Simulation summary

clean W(110) surface, reaction HfCp(OMe)3 → C8H13HfO3* + H* (by C-H scission; HfCp(OMe)3 = (cyclopentadienyl)trimethoxohafnium) at a full inhibitor layer of acetylacetone (enol) (bound by Hacac → C5H7O2* + ½ H2; 2.7 per nm²), less one molecule per cell,, supercell area 1.48 nm², p_gas = 10 Pa by transition-state theory on r2SCAN+rVV10 (remark: not checked against measurements; from a constrained structure, not a true saddle; other bonds change too; with estimated vibrations) => log10 of the rate constant of the reverse reaction in s⁻¹ at 250 °C -7.1
clean Mo(110) surface, reaction Mo(MeCp)(CO)2(NO) → O* + C8H7MoNO2* (Mo(MeCp)(CO)2(NO) = dicarbonyl(methylcyclopentadienyl)(nitrosyl)molybdenum) at a full inhibitor layer of acetic acid (bound by AcOH → C2H3O* + O* + ½ H2; 3.9 per nm²), less one molecule per cell,, supercell area 1.54 nm², p_gas = 10 Pa by transition-state theory on optB88-vdW//r2SCAN+rVV10 (remark: not checked against measurements; an unconfirmed saddle; with estimated vibrations) => log10 of the rate constant of the reverse reaction in s⁻¹ at 250 °C -5.7, log10 of the fraction of impinging molecules that react at 250 °C 0.0
OH-terminated amorphous HfO2 (6.7 OH nm⁻²), reaction [C6H6N]* + Hf(MeCp)2Me2 → Me* + [C6H6N]Hf(MeCp)2Me (Hf(MeCp)2Me2 = dimethylbis(methylcyclopentadienyl)hafnium) at a full inhibitor layer of aniline (bound by aniline + OH* → C6H6N* + H2O; 4.2 per nm²), supercell area 1.19 nm², p_gas = 10 Pa by transition-state theory on optB88-vdW//r2SCAN+rVV10 (remark: not checked against measurements; a higher saddle may lie on the way; from a constrained structure, not a true saddle; one patch of a glass that a learned potential made; with estimated vibrations) => log10 of the rate constant of the reverse reaction in s⁻¹ at 250 °C -9.3, log10 of the fraction of impinging molecules that react at 250 °C -20.7
TiN(111) covered by a complete O layer continuing the N sublattice, with H on one third of the O atoms, reaction O-H* + MoO2Br2 → O-MoOBr2(OH)*, supercell area 0.93 nm², p_gas = 10 Pa by transition-state theory on rev-vdW-DF2//r2SCAN+rVV10 (remark: this method missed its lab check on sticking probabilities) => log10 of the rate constant of the reverse reaction in s⁻¹ at 250 °C 12.5
clean Cu(111) surface, reaction C6H6N* + H2 → aniline + H* at a full inhibitor layer of aniline (bound by aniline → C6H6N* + ½ H2; 5.4 per nm²), supercell area 1.48 nm², p_gas = 10 Pa by transition-state theory on rev-vdW-DF2//r2SCAN+rVV10 (remark: r2SCAN+rVV10 missed its lab check on layers' densities and losses; a higher saddle may lie on the way) => log10 of the rate constant of the reverse reaction in s⁻¹ at 250 °C 4.0, log10 of the fraction of impinging molecules that react at 250 °C -8.8
amorphous Al2O3 with 7.2 OH per nm², reaction C3H9OSi* + H2 → C3H10OSi + H* at a full inhibitor layer of chlorotrimethylsilane (bound by SiMe3Cl + H* → SiC3H9* + HCl; 2.7 per nm²), 1.11 nm² cell, gas at 10 Pa by transition-state theory on HSE06-D3(BJ)//r2SCAN+rVV10 (remark: r2SCAN+rVV10 missed its lab check on layers' densities and losses; one patch of a glass that a learned potential made; other bonds change too; the slab has a lower form) => log10 of the rate constant of the reverse reaction in s⁻¹ at 250 °C 7.3, −k_B d ln k_des/d(1/T) of the gaseous product at 250 °C 1.22 eV, log10 of the rate coefficient for desorption of the gaseous product in s⁻¹ at 250 °C 6.7
clean Ru(0001) surface, reaction Ru(EtCp)(dmpd) → C14H19Ru* + H* (by C-H scission; Ru(EtCp)(dmpd) = (2,4-dimethylpentadienyl)(ethylcyclopentadienyl)ruthenium) at a full inhibitor layer of 3-hexyne (bound by hexyne → C6H9* + ½ H2; 3.2 per nm²), supercell area 1.57 nm², p_gas = 10 Pa by transition-state theory on r2SCAN+rVV10 (remark: not checked against measurements; a product has no bond to the surface, and might desorb; with estimated vibrations) => log10 of the rate constant of the reverse reaction in s⁻¹ at 250 °C 4.3
amorphous SiO2 with 4.1 OH per nm², reaction Ru(acac)2(CO)2 → Ru(acac)2(CO)* + CO (Ru(acac)2(CO)2 = bis(acetylacetonato)dicarbonylruthenium) at a full inhibitor layer of acetic acid (bound by AcOH + OH* → C2H3O2* + H2O; 3.4 per nm²), 1.45 nm² cell, gas at 10 Pa by transition-state theory on optB88-vdW//r2SCAN+rVV10 (remark: not checked against measurements; an unconfirmed saddle; one patch of a glass that a learned potential made; the slab has a lower form; with estimated vibrations) => log10 of the rate constant of the reverse reaction in s⁻¹ at 250 °C 11.7, log10 of the fraction of impinging molecules that react at 250 °C -15.6
amorphous Si3N4 with 4.3 NH2 and 4.3 NH per nm², reaction N-H* + Hf(NMe2)4 → N-Hf(NMe2)3* + HNMe2 (Hf(NMe2)4 = tetrakis(dimethylamido)hafnium), 1.16 nm² cell, gas at 10 Pa by transition-state theory on ωB97M-V//r2SCAN+rVV10 (remark: r2SCAN+rVV10 missed its lab check on sticking probabilities; crowded by its periodic images; includes a surface proton's move; its edge-sharing tetrahedra may be unusually reactive; one patch of a glass that a learned potential made; the slab has a lower form) => log10 of the rate constant of the reverse reaction in s⁻¹ at 250 °C 12.5